First-principles data

InGaZnO4 (amorphous, low density, 4.75 g/cm³), O atom (bonded to 1 In, 1 Ga and 1 Zn; 3.97 Å from the defect) at an O vacancy holding one H (charge +1; as H on metal; the missing O was bonded to 1 In, 1 Ga and 1 Zn; nearest metals In at 2.0 Å, Zn at 2.0 Å, Ga at 3.4 Å, In at 3.6 Å and Zn at 4.1 Å) by r²SCAN (remark: not checked against measurements; a learned potential made the glass; without the cell's charged background, about 0.2 eV higher per unit of positive charge; with the core hole its sign may differ) → O 1s binding energy shift in the initial-state approximation, relative to the O mean in the pristine film -0.32 eV, O 1s binding energy shift in the initial-state approximation, relative to the same atom without the defect 0.21 eV